First-principles data

With PBE0-D3(BJ)//ωB97X-D3(BJ), we obtain for the polar dissociation of an isolated RhI(CO)3 molecule to RhI(CO)2⁻ and CO⁺ by electron impact (remark: not checked against measurements) a thermochemical onset at 0 K of 13.10 eV.